DFT results

PBEsol run on Cd2Zn2S3Se [R3m], (11-20) surface, 10.0 Å film finished: VBM depth below vacuum = 5.86 eV
vdW-DF3-opt1 run on strontium pyrotantalate [C2/m], (110) surface, 5.6 Å film finished: VBM depth below vacuum = 6.53 eV
HSEsol+SOC run on Pb6S5Te [P2/m], (110) surface, 11.0 Å film finished: VBM depth below vacuum = 5.18 eV
HSE06 run on Na3AuO2 [P42/mnm], (100) surface, 4.8 Å film finished: VBM depth below vacuum = 3.98 eV
HISS run on GeSi5 [P21/m], (001) surface, 9.5 Å film, hydrogen-capped finished: VBM depth below vacuum = 5.34 eV
LDA run on Hf2SnSe6, vanadium-on-Sn substitution in a sheet, 1 in 4 finished: VBM depth below vacuum = 6.05 eV
HSE06+D3(BJ) run on Sn4PtS9Se [Cm], 2D sheet, 2 layers (remark: doubtful) finished: VBM depth below vacuum = 7.15 eV
HISS run on Rb2Li2PbO4 [C2/m], (010) surface, 6.9 Å film finished: VBM depth below vacuum = 5.33 eV
r2SCAN run on Pb4SnS4Te [R3m], (11-20) surface, 4.2 Å film finished: VBM depth below vacuum = 4.69 eV
rVV10 run on PtSSe [Cm], 2D sheet, 1 layer (remark: doubtful) finished: VBM depth below vacuum = 6.50 eV
HSE06+D3 run on Mo2SeS3 [Pm], sheet, 1 layer (remark: doubtful) finished: VBM depth below vacuum = 6.38 eV
r2SCAN run on InGa2Al2P5 [Cm], (010) surface, 7.8 Å film finished: VBM depth below vacuum = 5.75 eV
HSE06 run on Cu2HfSe2Te [C2/m], (110) surface, 3.8 Å film finished: VBM depth below vacuum = 6.18 eV
r2SCAN run on Rb2NiH4 [I4/mmm], (100) surface, 11.7 Å film finished: VBM depth below vacuum = 3.18 eV
mBEEF run on W2Se3Te, sheet (remark: doubtful) finished: VBM depth below vacuum = 5.35 eV
r2SCAN run on Cd3Zn3S4Se2 [C2], (100) surface, 18.1 Å film finished: VBM depth below vacuum = 6.15 eV
optPBE-vdW run on Si2Se, point defect Vac_Si^{0} (next to 4 Si) in a sheet, 24-atom cell (remark: doubtful) finished: VBM depth below vacuum = 5.20 eV
HSE06 run on Ca3SnSe4 [P4/mmm], (110) surface, 5.9 Å film finished: VBM depth below vacuum = 4.57 eV
HSE06 run on WMo2AlN4 [P3m1], (11-20) surface, 5.9 Å film finished: VBM depth below vacuum = 4.10 eV
MS-PBEl run on Hf2N2Se [P63/mmc], (11-20) surface, 7.2 Å film finished: VBM depth below vacuum = 5.99 eV
vdW-DF3-opt2 run on Cs2SnHg2Te4 [C2/m], (100) surface, 8.1 Å film finished: VBM depth below vacuum = 4.68 eV
PBEsol run on ordered Cd0.6Hg0.4S [Imm2], (100) surface, 8.3 Å film finished: VBM depth below vacuum = 5.79 eV
HSE06 run on B2PSb [R3m], (11-20) surface, 8.6 Å film finished: VBM depth below vacuum = 5.24 eV
PBEsol run on LiTlHgTe2 [C2/m], (001) surface, 9.1 Å film finished: VBM depth below vacuum = 4.83 eV
r2SCAN+D3(BJ) run on indium sulfide [Cm], 2D sheet, 1 layer (remark: doubtful) finished: VBM depth below vacuum = 7.05 eV
vdW-DF2 run on cotunnite-type MnF2 [Pnma], (001) surface, 3.4 Å film (remark: not the ground state) finished: VBM depth below vacuum = 5.95 eV
r2SCAN run on In2GaAlSe6 [C2/c], (110) surface, 8.7 Å film finished: VBM depth below vacuum = 6.08 eV
MS-B86bl run on germanium ditelluride [C2/c], (001) surface, 20.1 Å film finished: VBM depth below vacuum = 5.26 eV
r2SCAN run on YAlCO [P63mc], (11-20) surface, 6.9 Å film finished: VBM depth below vacuum = 3.53 eV
HSE12 run on Al5PAsSb3 [Imm2], (010) surface, 6.3 Å film finished: VBM depth below vacuum = 5.37 eV
PBEsol+SOC run on gadolinium tantalate [P2/c], (010) surface, 10.9 Å film finished: VBM depth below vacuum = 7.36 eV
PBEsol run on GaBNP, In substituting for Ga in a sheet, 1 in 8 finished: VBM depth below vacuum = 5.40 eV